We ran SOGGA11 on a neutral vacant zinc site in ordered Mg0.75Zn0.25O [#215] (vs. pure elements, 32 atoms/cell) and found that its formation energy is 5.2 eV.
We ran r2SCAN+D3(BJ) on a free-standing 2D crystal of MgB2F8 [#12] (number of layers: 1) (remark: doubtful) and found that its height between the outermost atoms is 5.498 Å and its lattice constant a is 5.135 Å.
When Se substituting for Br (next to 3 Pb) in a sheet of CaPb2Br6 (1 in 18) is calculated with DFT (LDA), the net spin moment of the cell is 1 μB and the largest spin moment on one atom is 0.502 μB.
We ran DFT-PBEsol on the (101) surface plane of Mn5Fe2Ni3 [#123] (11.2 Å thick film) and found that its density of states within about 0.2 eV of the Fermi level is 1.045 states/eV per atom, its spin polarisation near the Fermi level is 12.30 % and its largest spin moment on one atom is 3.727 μB.
We ran DFT-r2SCAN on the (10-10) surface plane of CsMgBr3 [#194] (19.6 Å thick film) and found that its electron affinity is 1.0 eV.
We ran DFT-PBEsol on HfTaWSn [#6] and found that its density is 14.51 g/cm³, its mean distance to the nearest neighbour is 2.791 Å, its mean distance from W to its 8 nearest neighbours is 2.838 Å and its mean distance from Ta to its 8 nearest neighbours is 2.844 Å.
When a neutral Sc vacancy (8-fold site) in Sc4Ag2CuAl [R-3m] (32-atom cell, from the pure elements) is calculated with DFT-r2SCAN, the formation energy is 2.1 eV.
We ran DFT-PBEsol on CoRu3Ni3 [#44] and found that its magnetic moment is 0.3 μB/atom.
When the (010) surface plane of FeNi5 [#65] (15.6 Å thick film) is calculated with DFT-PBEsol, the mean distance to the nearest neighbour is 2.423 Å, the distance between the film's outermost nuclei is 13.73 Å and the shortest distance between two atoms is 2.389 Å.
When a (10-10) film of Hf6CuTe2 (about 13 Å thick (on the ordered crystal's own axes), with Ti for the outermost Hf) is calculated with HISS (remark: doubtful: this k-mesh is coarse for a metal), the work function is 3.5 eV.
When the (11-20) surface plane of Mg2Pd3Sn2 [#160] (11.2 Å thick film) is calculated with DFT-r2SCAN, the surface energy is 1.0 J/m2.
When a cobalt dopant on a titanium site in B1 TiC (1 of 16 replaced) is calculated with DFT-r2SCAN, the substitution energy is 4.6 eV.
When a neutral vacant selenium site (site 1 of 3) in a sheet of V2Se3 (30-atom supercell) is calculated with DFT-PBEsol, the work function is 5.0 eV.
When Mg2AgAlSe4 [#121] is calculated with MACE-MPA-0 (machine-learned potential) (remark: without LO-TO splitting), the highest zone-center phonon is 329 cm-1.
We ran HISS on the (10-11) surface of BaV2F6 [P-31m] (14.3 Å film) (remark: not the ground state) and found that its electron affinity is 1.2 eV.
We ran PET-OMAD-S (machine-learned potential) on ScIrBi [#216] and found that its volume is 22 Å³/atom.